We ran r2SCAN+SOC on the (110) surface of Ca2LaY (P4mm) (7.9 Å film) and found that its calculated VBM–CBM gap is 0.00 eV.

When Co<sub>2</sub>Sc<sub>7</sub>Se<sub>2</sub>(010) surface (Imm2) (20.7 Å thick film) is calculated with DFT-PBEsol, the surface energy is 1.91 J/m².

We ran PET-OMat-S (machine-learned potential) on Sc3Hf4Zr4 (Immm) and found that its lowest optical phonon frequency at Γ (imaginary shown as negative) is 26.01 cm^-1.

When the (001) surface of CaGeO3 perovskite (Pnma) (5.3 Å film) is calculated with DFT-HSE06, the E<sub>vac</sub> − E<sub>CBM</sub> is 2.06 eV.

When Zr substituting for V in TaV2C2 (R-3m) (1 in 14) is calculated with DFT-PBEsol, the energy of substitution is -0.11 eV.

When Cl substituting for Te (site 5 of 5) in La2Te5 (P21/m) (1 in 20) is calculated with HSE06+D3(BJ), the energy of substitution is 0.04 eV.

When RuNiIr<sub>6</sub> (Cmmm) is calculated with PET-OMat-S (machine-learned potential), the mixing enthalpy with respect to I4/mmm Ir<sub>3</sub>Ni and I4/mmm Ir<sub>3</sub>Ru is 11.52 meV per atom.

We ran DFT-HSE06 on a neutral C interstitial in CaLa4Te5 (I4/m) (30-atom cell) and found that its D(E) averaged from about 0.4 eV below to about 0.4 eV above E<sub>F</sub> is 0.385 states/eV per atom.

We ran PET-OMat-S (machine-learned potential) on the (010) surface of Pd3Ge (Pnma) (3.9 Å film) and found that its surface energy is 1.36 J/m².

We ran MACE-MPA-0 (machine-learned potential) on substitutional nickel (Ni<sub>C</sub>) in C (Fd-3m) (1 out of 54) and found that its energy of substitution is 5.70 eV.

When WTa<sub>5</sub>(110) surface (P4/mmm) (9.2 Å thick film) is calculated with DFT-HSE06, the vacuum work function is 4.94 eV.

We ran DFT-r2SCAN on Rh2Pd13 (P-1) (remark: doubtful: a missing or small moment may come from starting with too little spin, or none) and found that its max. atomic spin moment m<sub>s</sub> is 0.001 μB.

When a titanium dopant on an arsenic site (Ti<sub>As</sub>) in Ag<sub>3</sub>AsO<sub>4</sub> (P-43n) (1 out of 4) is calculated with DFT-HSE06, the D(E) averaged from about 0.4 eV below to about 0.4 eV above E<sub>F</sub> is 0.345 states/eV per atom.

We ran DFT-r2SCAN on a neutral aluminum vacancy (V<sub>Al</sub>) in AlTi<sub>2</sub>C (R3m) (simulation box of 64 atoms) and found that its average outward displacement of the defect's nearest neighbors is 0.024 Å and its maximum host-atom displacement is 0.126 Å.

We ran DFT (LDA) on a neutral titanium-on-copper antisite (Ti<sub>Cu</sub>) (16-fold site) in Cu<sub>5</sub>Ti (F-43m) (simulation box of 24 atoms) and found that its D(E) averaged from about 0.4 eV below to about 0.4 eV above E<sub>F</sub> is 0.877 states/eV per atom.

We ran DFT-r2SCAN on a neutral antimony-on-phosphorus antisite (Sb<sub>P</sub>) in Al<sub>3</sub>PAsSb (C222<sub>1</sub>) (simulation box of 24 atoms) and found that its calculated largest energy gap near the Fermi level is 1.235 eV and its calculated occupied-unoccupied gap is 1.235 eV.